## BiLaOSe2 in #166
HSE06+D3 results
calculated energy band gap: 1.50 eV

## V3Al in Pm-3n
PBE results
calculated energy band gap: 0.00 eV
measured: band gap = 0 eV (A15, a metal, no gap)

## CdS4SnTl2 in #125
HSE06 results
calculated energy band gap: 1.47 eV

## AlCuNa2P2 in #72
vdW-DF3-opt2 results
calculated energy band gap: 1.23 eV

## double perovskite Ba2INaO6
r²SCAN+rVV10 results
calculated energy band gap: 3.28 eV

## As7K2Rb in #2
DD-RSH-CAM with spin-orbit coupling results
calculated energy band gap: 2.52 eV

## B2KO6Ta in #148
r²SCAN results
calculated energy band gap: 3.98 eV

## Li3CuI4 in P-43m
DD-r²SCANH with spin-orbit coupling results
calculated energy band gap: 5.21 eV

## BeF3Rb in #19
PBE results
calculated energy band gap: 6.70 eV

## BKS6Si2 in #1
r²SCAN results
calculated energy band gap: 2.92 eV

## Lu3H2O3F in P42mc
HSE06 results
calculated energy band gap: 5.04 eV

## InNaO6Si2 in #15
PBE results
calculated energy band gap: 3.49 eV

## Zr2PtAs2 in P63/mmc
r²SCAN results
calculated energy band gap: 0.00 eV

## Ba2Mn3Sb2Te2 in #115
r²SCAN results
calculated energy band gap: 0.62 eV

## NaSiBO4 in P63
DD-r²SCANH results
calculated energy band gap: 9.89 eV

## Cl2Cs2I2Sn in #139
HSE06 results
calculated energy band gap: 2.18 eV
measured: optical gap = 2.62 eV (powder, diffuse reflectance)

## As3Be3CuNa2 in #44
HSEsol results
calculated energy band gap: 1.06 eV

## BeCaF6Li2 in #22
r²SCAN0 results
calculated energy band gap: 10.90 eV

## In2PbSe4 in #66
HSE06 results
calculated energy band gap: 2.44 eV

## LaScSi in #139
r²SCAN results
calculated energy band gap: 0.00 eV

## Ba2TbSbO6 in Fm-3m
HSE06 results
remark: 4f levels left out
calculated energy band gap: 5.76 eV

## CsH2Rb in #123, start: HSE06
GW (G₀W₀@HSE06) results
calculated energy band gap: 4.79 eV

## Rb2NaAu3As2 in R3m
HSE06 results
calculated energy band gap: 1.26 eV

## Zr5Sn2Te2S10 in Cm
HSE06 results
calculated energy band gap: 0.99 eV